Simulation summary

| Crystal | Space group | Theory | Result |
|---|---|---|---|
| brownmillerite Sr2In2O5 | - | r2SCAN meta-GGA | max. k_t² 3.5 %; d33,max 9.4 pC/N; highest longitudinal piezoelectric stress constant 0.94 C/m2; maximum effective transverse piezoelectric coefficient e31,f 1.10 C/m2; g33,max 61.6 mV m/N; highest thin-film figure of merit for energy harvesting (e31,f²/ε) 8.5 GPa |
| Ga3SiCN3 | Pm | r2SCAN meta-GGA | max. k_t² 1.1 %; d33,max 1.9 pC/N; highest longitudinal piezoelectric stress constant 0.70 C/m2; maximum effective transverse piezoelectric coefficient e31,f 0.48 C/m2; g33,max 19.8 mV m/N; highest thin-film figure of merit for energy harvesting (e31,f²/ε) 2.6 GPa |
| ZnMnFe4O8 | F-43m, No. 216 | r2SCAN+U, with HSE06's ε∞ | max. k_t² 0.1 %; g33,max 6.2 mV m/N; highest thin-film figure of merit for energy harvesting (e31,f²/ε) 0.1 GPa; largest squared coupling factor of the thickness-shear mode 0.1 % |
| Li2ZnS2 | P3m1, No. 156 | r2SCAN+rVV10 | max. k_t² 14.7 %; highest longitudinal piezoelectric stress constant 0.93 C/m2; hydrostatic piezoelectric coefficient dh 8.8 pC/N; lowest eigenvalue of the piezoelectric strain tensor d_3jk (field along polar axis 3) 0.1 pC/N |
| KCaV2F9 | C2221, No. 20 | r2SCAN+U, with PBEsol+U's ε∞ | max. k_t² 0.0 %; g33,max 12.1 mV m/N; highest thin-film figure of merit for energy harvesting (e31,f²/ε) 0.2 GPa; largest squared coupling factor of the thickness-shear mode 0.2 % |
| MnGa2Se4 | I-4 | r2SCAN+rVV10, with HSE06's ε∞ | max. k_t² 0.1 %; g33,max 20.9 mV m/N; highest thin-film figure of merit for energy harvesting (e31,f²/ε) 0.2 GPa; largest squared coupling factor of the thickness-shear mode 0.4 % |
| InGa3O6 | Cm, No. 8 | r2SCAN meta-GGA | max. k_t² 17.7 %; d33,max 20.7 pC/N; highest longitudinal piezoelectric stress constant 1.96 C/m2; maximum effective transverse piezoelectric coefficient e31,f 2.28 C/m2; g33,max 130.9 mV m/N; highest thin-film figure of merit for energy harvesting (e31,f²/ε) 28.6 GPa |